DFT results

## Pd8SiS (space group P-4)
r2SCAN meta-GGA results
calculated density: 10.19 g/cm3
formation energy ΔEcp relative to the most competing phases: 23 meV per atom
cohesive energy of the solid: 4.38 eV atom⁻¹
DOS at EF: 0.49 per eV per atom

## TiMo2C3 (space group P63/mmc, No. 194)
r2SCAN meta-GGA results
calculated density: 7.51 g/cm3
formation energy ΔEcp relative to the most competing phases: -15 meV per atom
cohesive energy of the solid: 6.95 eV atom⁻¹
DOS at EF: 0.19 per eV per atom

## NbS3Cl (space group P2/m, No. 10), spin-unpolarized
r2SCAN+rVV10 results
calculated density: 3.27 g/cm3
cohesive energy of the solid: 4.44 eV atom⁻¹

## Fe3GeTe2 (space group P63/mmc, No. 194)
r2SCAN meta-GGA results
calculated density: 6.76 g/cm3
formation energy ΔEcp relative to the most competing phases: 33 meV per atom
cohesive energy of the solid: 3.81 eV atom⁻¹
DOS at EF: 0.42 per eV per atom
experiment: density 7.3 g/cm³ (hexagonal, calculated from X-ray cell)

## WTc2H (space group Immm, No. 71)
vdW-DF-cx results
calculated density: 13.74 g/cm3
formation energy ΔEcp relative to the most competing phases: 180 meV per atom
DOS at EF: 0.74 per eV per atom

## P2O5 (space group P321, No. 150)
r2SCAN meta-GGA results
calculated density: 3.37 g/cm3
formation energy ΔEcp relative to the most competing phases: 89 meV per atom
cohesive energy of the solid: 5.00 eV atom⁻¹
experiment: P2O5 (phase not stated): cohesive energy 3385.8 kJ/mol (atomization enthalpy from thermochemical formation enthalpies); P4O10 (H-form, R3c): density 2.3 g/cm³

## Hg3Zn5Se8 (space group P-4)
r2SCAN+rVV10 results
calculated density: 6.57 g/cm3
formation energy ΔEcp relative to the most competing phases: 18 meV per atom
cohesive energy of the solid: 2.61 eV atom⁻¹

## NaAlGe5 (space group P1)
r2SCAN+rVV10 results
calculated density: 4.34 g/cm3
formation energy ΔEcp relative to the most competing phases: 61 meV per atom
cohesive energy of the solid: 3.65 eV atom⁻¹

## Ra2U2O7 (space group Imma, No. 74)
r2SCAN+U results
calculated density: 8.72 g/cm3
formation energy ΔEcp relative to the most competing phases: -85 meV per atom

## LaMoO3 (space group R-3, No. 148)
r2SCAN+U results
calculated density: 6.39 g/cm3
formation energy ΔEcp relative to the most competing phases: 185 meV per atom

## ordered In0.75Al0.25P (space group I-42m, No. 121)
r2SCAN meta-GGA results
calculated density: 4.23 g/cm3
formation energy ΔEcp relative to the most competing phases: 3 meV per atom
cohesive energy of the solid: 3.51 eV atom⁻¹

## TlP (space group P212121)
r2SCAN meta-GGA results
calculated density: 6.94 g/cm3
formation energy ΔEcp relative to the most competing phases: 79 meV per atom
cohesive energy of the solid: 2.71 eV atom⁻¹